Formula  Space group  Theory  Average volume per atom [Å3/atom]
orthorhombic CdMgO₄Zn₂  Amm2  GGA-PBE  13.9